{"formula": "(0001) hexagonal niobium disilicide surface", "case": "4.4 Å thick layer", "xc": "LDA", "WF [eV]": 4.6, "experiment": "NbSi2 (P6222): work function 4.2 eV"}
{"formula": "CdIn", "sg": "Cmmm", "case": "(010) surface, 4.7 Å film", "xc": "revPBE", "WF [eV]": 3.8}
{"formula": "NbIrSi (niobium iridium silicide)", "sg": "Pnma", "case": "(001) slab, 7.3 Å thick layer", "xc": "LDA", "WF [eV]": 4.5}
{"formula": "ZrTiN", "sg": "Cmmm", "case": "(010) surface, 7.7 Å film", "xc": "PBE", "WF [eV]": 3.4}
{"formula": "(001) rocksalt columbium carbide surface", "case": "13.5 Å thick layer", "xc": "PBE", "WF [eV]": 3.7, "experiment": "NbC (Fm-3m): work function 4.02 eV (298 K)"}
{"formula": "Th-Ni-In compound ThNiIn", "sg": "P-62m", "case": "(10-10) slab, 12.5 Å thick layer", "xc": "PBEsol", "WF [eV]": 3.2}
{"formula": "Ni2GeSi", "sg": "Pmc21", "case": "(010) surface, 5.6 Å film", "xc": "PBEsol", "WF [eV]": 4.2}
{"formula": "Y-Ga compound YGa2", "sg": "P6/mmm", "case": "(11-20) slab, 8.5 Å thick layer", "xc": "optB88-vdW", "WF [eV]": 4.2}
{"formula": "(110) ordered Zr0.5Hf0.5N surface", "sg": "P4/mmm", "case": "4.5 Å thick layer", "xc": "PBEsol", "WF [eV]": 2.8}
{"formula": "Ga2AlSb3", "sg": "Imm2", "case": "(010) surface, 6.5 Å film", "xc": "PBE+D3", "WF [eV]": 4.8}
{"formula": "HfZrTiN3", "sg": "Imm2", "case": "(010) surface, 9.0 Å film", "xc": "revPBE", "WF [eV]": 2.2}
{"formula": "(11-20) AlInNSb surface", "sg": "R3m", "case": "5.8 Å thick layer", "xc": "PBE", "remark": "doubtful", "WF [eV]": 4.6}
{"formula": "(001) diiron arsenide surface", "sg": "P4/nmm", "case": "5.8 Å thick layer", "xc": "PBEsol", "WF [eV]": 4.2}
{"formula": "Ni-Ti compound NiTi2", "case": "thin film exposing the (111) face, approx. thickness 10 Å, Mo instead of the outermost Ti", "xc": "WC", "WF [eV]": 4.6}
{"formula": "Ga-Sn compound GaSn", "sg": "I-4m2", "case": "(100) slab, 11.1 Å thick layer", "xc": "PBE", "WF [eV]": 4.1}
{"formula": "SrRu2As2 (strontium ruthenium arsenide)", "sg": "I4/mmm", "case": "(100) slab, 6.3 Å thick layer", "xc": "LDA", "WF [eV]": 4.2}